DFT results

At the RPBE//rev-vdW-DF2 level, the reaction Ni(PF3)* → Ni* + PF3* on Ni-terminated δ-Ni2Si(100) (axes b < a < c) precovered with 8.6 SiCl per nm² (1.05 nm² cell) (remark: the layer rearranges into a higher form than its reference, and a lower one may exist; the layer has a lower arrangement that the search missed) shows an energy barrier for the surface reaction from the adsorbed initial state of 0.11 eV.

At the harmonic transition-state theory on r2SCAN+rVV10//rev-vdW-DF2 level, the reaction NHNH* → 2 NH* on Pt(111) (remark: the same calculation in rev-vdW-DF2 missed its lab check on barriers) shows a log10 of the forward rate coefficient in s⁻¹ at 200 °C of -1.4, a log10 of the forward rate coefficient in s⁻¹ at 300 °C of 1.2, a log10 of the forward rate coefficient in s⁻¹ at 400 °C of 3.0, a log₁₀(k_−1/s⁻¹), reverse step, per site with θ = 1 for each reacting adsorbate, T = 300 °C of -11.6 and a log10 of the fraction of gas-phase collisions with the surface that lead to reaction at 300 °C of -0.1.

At the r2SCAN on HSE06 geometries level, In on Ge's site next to a vacancy of Ge in diamond-cubic Ge (space group Fd-3m) (at the measured lattice, charge -2, spin 1/2, about C2h symmetry) (remark: probably depends on the cell's size; sensitive to the k-mesh) shows a sum of Ge atomic spin populations of 1.00 electrons and a sum of In atomic spin populations of 0.00 electrons.

According to PBEsol on r2SCAN geometries, a recoil event initiated on the boron sublattice of BN (boron nitride) (space group F$\bar{4}$3m) (bonded to 4 N, 184-atom cell at 0 K, kicked along [0.27 -0.77 1], 48° from pointing at a bonded neighbour, on a line that passes 0.6 Å from the B atom 2.5 Å ahead, one trajectory after a recoil of 117 eV) (remark: not checked against measurements) has a stored energy of the relaxed damage of 15.44 eV.

At the DFT (r2SCAN) level, an O atom (bonded to 2 Ga and 1 Zn; 2.81 Å from the defect) at an O vacancy (charge +2; the missing O was bonded to 1 In, 1 Ga and 2 Zn; nearest metals Zn at 2.6 Å, In at 2.6 Å, Ga at 2.7 Å, Zn at 2.8 Å and Ga at 3.2 Å) in amorphous oxide with a metal composition of In:Ga:Zn = 1:1:4 (remark: not checked against measurements; a learned potential made the glass; without the cell's charged background, about 0.2 eV higher per unit of positive charge; with the core hole its sign may differ) shows an initial-state O 1s binding energy relative to the average for oxygen in the defect-free film of -0.08 eV and a ΔE$_{B}$(O 1s, initial state) with respect to the same site in the defect-free cell of 0.10 eV.

At the r2SCAN+rVV10 level, the reaction S-S + HCl → S-Cl + H-S of one molecule with one S-S bond in GeS$_{2}$ (amorphous) (at one 2.06 Å bond picked as typical, with the attacked S bonded to 1 S and 1 Ge, and the leaving S to 1 S and 1 Ge at an angle of 100° to the bond, in the product) (remark: a learned potential made the glass; the molecule splits at another bond first) shows a separation between the attacked S and the departing S of 3.11 angstrom, a distance from the molecule-derived Cl to the attacked S site of 2.01 angstrom, a separation between the incoming molecule's Cl and the transferred H of 5.55 angstrom and a distance d(S–H) between the leaving and transferred atoms of 1.37 angstrom.

According to r2SCAN on r2SCAN+rVV10 geometries, a surface Al atom (bonded to 5 O, and to O of the adsorbate; 1.7 Å below the adsorbate-free surface's top heavy atom) beside intact adsorbed MeOH on hydroxylated (1$\bar{1}$02) surface of α-Al$_{2}$O$_{3}$ with OH coverages of 4.1 nm⁻² (terminal) and 4.1 nm⁻² (bridging) (coverage 0.82 per nm²) has a Q$_{Bader}$ of Al (ground state) of 2.51 e and a net Bader charge of the core-ionized aluminum atom, core-hole charge included of 2.97 e.

According to DFT-PBEsol, the band of the rock of CH3 bonded to Si (mixed with the antisymmetric Si-C stretch of CH3 bonded to Si; the 2nd highest in wavenumber of 3 such; 2 modes per cell) at the reacting site before the step O-SiMe3* + ZrCp(NMe2)3 → O-Zr(C5H5)(NMe2)2* + SiMe3(NMe2) (earlier: SiMe3(NMe2) binds at O-H and loses NMe2 as HNMe2) on OH-terminated α-cristobalite SiO$_{2}$(101) with 4.9 single Si-OH groups per nm² (1.6 nm² cell) (remark: not checked against measurements) has an infrared intensity I$_{⊥}$ (per cell, field perpendicular to the surface plane) of 0.1 km/mol.